Computed values

Crystal & Symmetry & Case & Theory & Magnetic moment [μB per atom] \\
\hline
Cr2Se3 & R-3 & - & PBEsol & 0.0 \\
CoNiAl & I4mm & - & PBEsol & 0.4 \\
MnFePtNi5 & P4/mmm & -3% biaxial strain in the (100) plane, other dimensions held & optB88-vdW & 1.2 \\
LiCaNiF6 & P-31c & - & r2SCAN & 0.3 \\
GaFeMnAs & P2$_{1}$, #4 & ε$_{biax}$ = +1.5% in the (010) plane & PBE & 0.8 \\
CrCoCa$_{2}$O$_{5}$ & Cc, #9 & - & r2SCAN & 0.0 \\
BeMnFeNi & P1 & - & PBE & 0.8 \\
SrFe2PbO6 & P4/mmm & - & AM05 & 0.7 \\